First-principles data

Within DFT (LDA), InGaAsSb [P3m1] (+1.5% shear strain between [0001] and [1-100]) is found to have a lowest zone-center optical phonon frequency (negative if imaginary) of 38.90 cm⁻¹.
Within DFT (PBEsol), GaAl2Sb3 [Imm2] is found to have a lowest zone-center optical phonon frequency (negative if imaginary) of 57.37 cm⁻¹.
K3TaO8 [I-42m] ((001) biaxial strain, ε = -0.75%) was studied in DFT (r2SCAN), where its lowest zone-center optical phonon frequency (negative if imaginary) equals 43.30 cm⁻¹, its direction-averaged optical dielectric constant equals 2.615, its n_avg (long-wavelength limit, mean over directions) equals 1.617 and its birefringence (ne − no) equals 0.020.
Zn2SeTe [R3m] ((0001) biaxial strain, ε = +0.5%) was studied in DFT (LDA), where its lowest zone-center optical phonon frequency (negative if imaginary) equals 43.07 cm⁻¹.
Cs4MnAs2Cl12 [R-3m] was studied in PET-OMat-S+D3(BJ) (machine-learned potential), where its lowest zone-center optical phonon frequency (negative if imaginary) equals 36.46 cm⁻¹.
Within DFT (r2SCAN), LuAl2GaO6 [R3] is found to have a lowest zone-center optical phonon frequency (negative if imaginary) of 149.8 cm⁻¹.
ZrTi3O8 [P2/m] was studied in DFT (PBE), where its lowest zone-center optical phonon frequency (negative if imaginary) equals -165.0 cm⁻¹.
Within r2SCAN+D3(BJ), PbFCl-type calcium hydride bromide is found to have a lowest zone-center optical phonon frequency (negative if imaginary) of 83.88 cm⁻¹.
Within MACE-MPA-0 (machine-learned potential), Li4MoCo3P4 [Amm2] is found to have a lowest zone-center optical phonon frequency (negative if imaginary) of 90.22 cm⁻¹.
Within DFT (PBE), PbSnSSe [Pmm2] (+3% shear strain between [010] and [100]) is found to have a lowest zone-center optical phonon frequency (negative if imaginary) of 22.98 cm⁻¹.
Ba2ZrNbO6 [P4/mmm] was studied in MACE-MPA-0 (machine-learned potential), where its lowest zone-center optical phonon frequency (negative if imaginary) equals 72.60 cm⁻¹.
Within MACE-MPA-0 (machine-learned potential), SrYZnTaO6 [F-43m] is found to have a lowest zone-center optical phonon frequency (negative if imaginary) of -290.5 cm⁻¹.
Within PET-OMat-S (machine-learned potential), TaNbC2 [Cm] is found to have a lowest zone-center optical phonon frequency (negative if imaginary) of 83.33 cm⁻¹.
GaAl2SbAs2 [I-4m2] was studied in SevenNet-l3i5 (machine-learned potential), where its lowest zone-center optical phonon frequency (negative if imaginary) equals 73.82 cm⁻¹.
Within DFT (LDA), SrSe2 [I4/mmm] (with the lattice vectors of CaSe2) is found to have a lowest zone-center optical phonon frequency (negative if imaginary) of 87.03 cm⁻¹.
HfMn6Sn4Ge2 [P6/mmm] was studied in PET-OMat-S (machine-learned potential), where its lowest zone-center optical phonon frequency (negative if imaginary) equals 49.86 cm⁻¹.
hexagonal-diamond germanium [P63/mmc] ((0001) biaxial strain, ε = -1%) was studied in DFT (PBE), where its lowest zone-center optical phonon frequency (negative if imaginary) equals 51.15 cm⁻¹.
ScTi3C4 [Cmmm] was studied in GFN1-xTB (tight binding), where its lowest zone-center optical phonon frequency (negative if imaginary) equals 187.1 cm⁻¹.
A two-dimensional crystal of WMoSe4 was studied in PBE+U, where its lowest zone-center optical phonon frequency (negative if imaginary) equals 96.06 cm⁻¹.
Within DFT (PBE), ZrCo2 [Fd-3m] is found to have a lowest zone-center optical phonon frequency (negative if imaginary) of 99.25 cm⁻¹.
Mg2Cd2SeTe3 [Fmm2] (+1.6% biaxial strain in the (001) plane) was studied in DFT (PBEsol), where its lowest zone-center optical phonon frequency (negative if imaginary) equals 43.88 cm⁻¹.
Mg3ZnO4 [Pm-3m] ((001) biaxial strain, ε = -1.6%) was studied in DFT (PBE), where its lowest zone-center optical phonon frequency (negative if imaginary) equals 167.0 cm⁻¹ and its direction-averaged optical dielectric constant equals 3.683.
Within DFT (PBE), InAlO3 [P63/mmc] (with the lattice vectors of InGaO3) is found to have a lowest zone-center optical phonon frequency (negative if imaginary) of 85.51 cm⁻¹, a direction-averaged optical dielectric constant of 4.191 and a n_avg (long-wavelength limit, mean over directions) of 2.047.
MgCd3Sn2O6 [P3m1] was studied in SevenNet-l3i5 (machine-learned potential), where its lowest zone-center optical phonon frequency (negative if imaginary) equals -26.36 cm⁻¹.
HfTiB4 [P6/mmm] (+3.6% uniaxial strain along [0001]) was studied in DFT (PBEsol), where its lowest zone-center optical phonon frequency (negative if imaginary) equals 213.0 cm⁻¹.
HfC (hafnium carbide) [P63mc] ((0001) biaxial strain, ε = -1.5%) was studied in DFT (PBE), where its lowest zone-center optical phonon frequency (negative if imaginary) equals 64.57 cm⁻¹.
Within GFN1-xTB (tight binding), B2NP [Cm] is found to have a lowest zone-center optical phonon frequency (negative if imaginary) of 260.8 cm⁻¹.
Pt3CoSi4 [Pm] was studied in PET-OMat-S (machine-learned potential), where its lowest zone-center optical phonon frequency (negative if imaginary) equals 50.96 cm⁻¹.
Within PET-OMat-S (machine-learned potential), GaAl2AsSb2 [Imm2] (P = 1.5 GPa) is found to have a lowest zone-center optical phonon frequency (negative if imaginary) of 61.23 cm⁻¹.
Within PET-MAD-S 1.6 (machine-learned potential), YSc [P-6m2] ((0001) biaxial strain, ε = +2.4%) is found to have a lowest zone-center optical phonon frequency (negative if imaginary) of 111.3 cm⁻¹.
Within MACE-MPA-0+D3(BJ) (machine-learned potential), In4Sb3P [P-43m] is found to have a lowest zone-center optical phonon frequency (negative if imaginary) of 38.73 cm⁻¹.
Within MACE-MPA-0 (machine-learned potential), MgZrBi2 [R-3m] is found to have a lowest zone-center optical phonon frequency (negative if imaginary) of 75.79 cm⁻¹.